Calculated properties

We ran transition-state theory on r²SCAN+rVV10 on the reaction O-ZnEt* + H2O → O-Zn(OH)* + C2H6 (co-reactant's ligand exchange; following O-H* + ZnEt2 → O-ZnEt* + C2H6; the grafted Zn is bonded to one O and one OH of the surface) on wurtzite ZnO(0001) with a bridging hydroxyl coverage of 5.6 OH/nm² (1.08 nm² slab cell) (remark: this method missed its lab check on barriers; the barrier may be largely the molecule's release from another site; the polar slab has an unscreened field) and found that its log10 of the reaction rate per free site in s⁻¹ from the gas at 1 Torr and 300 °C is 2.2, its log10 of the reaction rate per free site in s⁻¹ from the gas at 1 Torr and 400 °C is 1.9, its log10 of the surface reaction rate constant in s⁻¹, starting from the adsorbed state, at 100 °C is -0.5, its log10 of the surface reaction rate constant in s⁻¹, starting from the adsorbed state, at 200 °C is 2.2, its log10 of the surface reaction rate constant in s⁻¹, starting from the adsorbed state, at 300 °C is 4.0 and its log10 of the surface reaction rate constant in s⁻¹, starting from the adsorbed state, at 400 °C is 5.3. When H2 adsorbed on a full inhibitor layer of octylphosphonic acid (bound by OctPO3H2 + OH* → PC8H18O3* + H2O; 0.7 per nm²) on amorphous SiO2 with a methylated surface, used as a model of SiOCH, having 2.8 Si-CH3 and 1.4 OH per square nanometer (10 Pa gas pressure, 1.45 nm² cell) is calculated with transition-state theory on optB88-vdW//r²SCAN+rVV10 (remark: r2SCAN+rVV10 missed its lab check on layers' densities and losses; one patch of a glass that a learned potential made; the slab may have a lower form), the log10 θ_mol,eq (fractional, non-reactive) at 250 °C is -6.5. When Ru-for-Ni substitution at the Σ9 (221)[1-10] STGB of CsCl-type NiAl (A = 0.74 nm² per solute) is calculated with DFT (PBEsol) (remark: not checked against measurements; the cut leaves faces that lie above the crystal's plain ones), the Rice-Wang embrittlement energy per solute atom, signed negative for embrittlers and positive for cohesion enhancers, solute not redistributed after cleavage is 0.52 eV. When interstitial hydrogen near the Si3N4/Si(001) heterointerface (0.2 Å into the Si from interface 2, bonded to 1 N at charge +1, bonded to 1 Si at charge -1, Fermi level at the VBM of Si, against H2 molecules) is calculated with HISS (remark: one site in one model; includes a wider rearrangement of the stack; not checked against measurements), the formation energy of the defect with charge q = 0 is 1.97 eV and the formation energy of the defect with charge q = -1 is 2.15 eV. When the gas-phase ion-pair process e⁻ + Si(SiH3)Cl → SiCl⁺ + SiH3⁻ + e⁻ is calculated with ωB97M-V//ωB97X-D3(BJ) (remark: not checked against measurements), the thermochemical threshold at 0 K is 8.15 eV. When PH3 adsorbate on a clean bixbyite In2O3(111) slab (undissociated, 0.56 molecules/nm²) is calculated with RPBE-D3//r²SCAN+rVV10 (remark: not checked against measurements; electrons probably enter the slab's conduction band, so it's sensitive to the cell and method; a lower structure may have been missed; a bond of the surface opens), the E_ads (negative for stable adsorption) is -0.92 eV. When CH3C(CH2)NH2 adsorbed on Ni-terminated δ-Ni2Si(100) (axes b < a < c) is calculated with rev-vdW-DF2 (remark: this method missed its lab check on binding energies), the adsorption free energy in the harmonic approximation at 200 °C and 10 Pa is -0.47 eV, the adsorption free energy in the harmonic approximation at 300 °C and 10 Pa is -0.19 eV and the adsorption free energy in the harmonic approximation at 400 °C and 10 Pa is 0.09 eV. We ran scalar-relativistic CCSD(T) on a neutral Ru atom interacting with a neutral Hg atom in vacuum (most stable electronic state found within the spin-unrestricted approach) (remark: unlike r2SCAN's) and found that its 2M_S at R = 1.4 Å is 0.00, its 2M_S at R = 1.5 Å is 0.00, its 2M_S at R = 1.6 Å is 0.00 and its 2M_S at R = 2.2 Å is 2. We ran scalar-relativistic CCSD(T) on a neutral H atom interacting with a neutral Te atom in vacuum (lowest state found, impact parameter b = 0, vs. Ecm) (remark: not checked against measurements) and found that its distance of closest approach at 1 eV is 1.189 Å, its distance of closest approach at 3 eV is 1.120 Å, its distance of closest approach at 10 eV is 0.975 Å, its distance of closest approach at 30 eV is 0.780 Å, its distance of closest approach at 100 eV is 0.539 Å and its distance of closest approach at 300 eV is 0.3593 Å. When the reaction Hf(NMe2)4 → C8H23HfN4* + H* (by C-H scission; Hf(NMe2)4 = tetrakis(dimethylamido)hafnium) at a full inhibitor layer of p-toluidine (bound by toluidine → C7H8N* + ½ H2; 2.0 per nm²) on clean (110) facet of W (lateral cell area: 1.48 nm²) is calculated with rev-vdW-DF2//r²SCAN+rVV10 (remark: not checked against measurements; an unconfirmed saddle; the inhibitors move aside, over an unknown barrier), the ΔE‡ relative to the separated reactants is 0.95 eV, the activation barrier from the adsorbed state is 1.78 eV and the ΔETS = ETS(with inhibitor) − ETS(without inhibitor), best site on each surface is 3.99 eV. We ran ωB97M-V//ωB97X-D3(BJ) on the gas-phase dissociative electron attachment e⁻ + SnCl2(NMe2)2 → SnCl(NMe2)2⁻ + Cl (remark: not checked against measurements) and found that its thermochemical threshold at 0 K is 0.94 eV. We ran transition-state theory on r²SCAN+rVV10 on the reaction In(CH3)2* → InCH3* + CH3* (decomposition of an adsorbed fragment; the group's CH3 moves to a surface Si atom that is three or more bonds from its site, and its In atom bonds to a surface Si atom that is two bonds from its site) at the two atoms of one dimer (Si-In(CH3)2 and Si-CH3) on otherwise clean silicon (001)-(2×1) surface (2.36 nm² slab cell) (remark: this method missed its lab check on barriers; the path was followed in a higher electronic state; the surface rearranged as it relaxed) and found that its log10 of the rate coefficient for crossing the barrier, in s⁻¹, at 400 °C is 11.0, its log10 of the rate coefficient for crossing the barrier, in s⁻¹, at 600 °C is 11.4, its log10 of the rate coefficient for crossing the barrier, in s⁻¹, at 800 °C is 11.7 and its log10 of the rate coefficient for crossing the barrier, in s⁻¹, at 1000 °C is 11.8. We ran PBE0-D3(BJ)//ωB97X-D3(BJ) on gaseous AlMe(NHtBu) (name: (tert-butylamido)(methyl)aluminium) (remark: not checked against measurements) and found that its vertical ionization potential is 7.06 eV, its adiabatic IP is 5.87 eV, its vertical electron affinity (VEA) is 0.54 eV, its electron affinity (adiabatic) is 0.87 eV and its VDE of the anion is 1.14 eV. We ran rev-vdW-DF2 on interstitial oxygen just below the rhodium (100) surface (10.4 O/nm² adlayer (6 per cell), weakest-bound atom placed in its most stable position 2.15 to 4.3 Å beneath the surface, all others adsorbed) (remark: this method missed its lab check on pure metals; the layer reconstructs the surface, and other reconstructions may be lower) and found that its energy difference ΔE with respect to O at the surface adsorption site is 2.08 eV. When a single Ir adatom on Cu(111) under 3% of biaxial tension is calculated with r²SCAN+rVV10 (remark: this method missed its lab check on metal adatoms; functionals disagree on its spin), the atomic adsorption energy with respect to the isolated atom (negative means binding) is -4.238 eV. We ran LAK on r²SCAN geometries on a Zn atom (bonded to 5 O; 3.80 Å from the defect) at interstitial H (charge -1; as H on metal; nearest metals Zn at 1.7 Å, Zn at 2.1 Å, Ga at 2.5 Å, In at 3.2 Å and Zn at 3.4 Å) in amorphous In-Ga-Zn-O (In:Ga:Zn = 1:3:2) (remark: such values missed their lab check; a learned potential made the glass; usually not the lowest form at this charge) and found that its ⁶⁷Zn quadrupolar coupling constant C_Q is -21.6 MHz. When the reaction OctSH → C8H17S* + H* (by C-H scission; OctSH = 1-octanethiol) on clean (110) facet of Mo (lateral cell area: 1.54 nm²) is calculated with r²SCAN+rVV10, the C–H separation at the saddle point for the bond that breaks is 1.44 Å and the lower bound on the imaginary frequency of the transition state is 1061 1/cm. We ran ωB97M-V without VV10//ωB97X-D3(BJ) on gaseous Ir(MeCp)(cod) (name: (1,5-cyclooctadiene)(methylcyclopentadienyl)iridium) and found that its μ is 1.37 D. When wurtzite GaN with Gd on 41.7% of the cation sites (stress-free, one quasi-random Ga28Gd20N48 cell, single domain) is calculated with DFT (r2SCAN) (remark: not checked against measurements), the elastic tensor component C11 is 199 GPa, the elastic tensor component C12 is 110 GPa, the elastic tensor component C13 is 111 GPa, the elastic tensor component C33 is 196 GPa and the elastic tensor component C44 is 51 GPa. We ran r²SCAN+rVV10 on a short-circuited Ir(111)/wurtzite Al0.67Sc0.33N(0001)/Ir(111) capacitor (thickness 8 cation planes, cation-ordered alloy (zigzag chains of the less abundant cation), fcc-Ir strained in plane to the ferroelectric, atomically sharp interfaces, monodomain) (remark: not checked against measurements) and found that its out-of-plane electric field in the film (negative when opposite to the polarization) is 2.5 MV/cm. When indium-site antimony (Sb_{In}) in In3AlAs4 (indium aluminum arsenide) (space group #215) (ordered alloy, under the most favorable growth conditions for the defect, Δμ_Sb = 0 eV and Δμ_In = -0.7 eV relative to the elemental phases) is calculated with r²SCAN+rVV10 with HSE06 band edges (remark: not checked against measurements), the formation energy at the VBM for charge state +2 is -0.06 eV, the formation energy at the VBM for charge state +1 is 0.55 eV, the formation energy at the VBM for charge state 0 is 1.55 eV, the formation energy at the VBM for charge state -1 is 3.27 eV and the energy of defect formation with the Fermi level at the gap centre is 0.98 eV. When a random O atom in amorphous In-Ga-Zn-O (In:Ga:Zn = 4:1:1) (without defects) is calculated with r²SCAN with a full core hole (remark: such values missed their lab check; a learned potential made the glass), the O K-edge XAS onset energy averaged over 32 sites (at a cross section of 0.25 Mb, broadened by 1 eV, aligned to the experimental ZnO peak) is 531.84 eV, the oxygen K-edge X-ray absorption threshold, lowest of 32 sites, taken where the cross section reaches 0.25 Mb with 1 eV broadening and calibration against the measured peak of ZnO is 531.05 eV, the O K-edge onset (σ = 0.25 Mb, 1 eV broadening, calibrated to expt. ZnO peak, max. of 32 sites) is 532.75 eV, the site-to-site variation in the oxygen K-edge onset (1σ, 32 sites) is 0.44 eV, the O K-edge absorption onset averaged over the 7 sites bonded to 2 In and 1 Ga (0.25 Mb threshold, 1 eV broadening, calibrated to the measured ZnO peak) is 531.92 eV and the onset energy E_onset of the O K absorption edge at 0.25 Mb (average of the 3 sites with a first coordination shell of 2 In, 1 Ga and 1 Zn, 1 eV broadening, calibrated against the measured ZnO peak) is 531.92 eV. When an In atom (bonded to 5 O; 3.33 Å from the defect) at interstitial H (charge +1; as a hydroxyl; nearest metals Zn at 2.4 Å, Ga at 2.5 Å, Ga at 2.6 Å, In at 2.8 Å and In at 3.0 Å) in amorphous InGaZnO4 of low density (4.75 g/cm³) is calculated with DFT (r2SCAN) (remark: not checked against measurements; a learned potential made the glass; includes a lasting rearrangement of the glass; without the cell's charged background, about 0.2 eV higher per unit of positive charge; with the core hole its sign may differ), the ΔEB(In 1s, initial state) with respect to the pristine-film In average is 0.01 eV and the initial-state contribution to the In 1s binding energy shift, referenced to the same atom with no defect present is 0.19 eV. When an adlayer of TiCp on Si-terminated C54-TiSi2(111) (simulation cell of 1.36 nm² in the surface plane) is calculated with r²SCAN+rVV10//rev-vdW-DF2 (remark: not checked against measurements), the mean energy of formation per adsorbate from Ti(s), CH4(g) and H2(g) at 4.4 per nm² is 4.68 eV.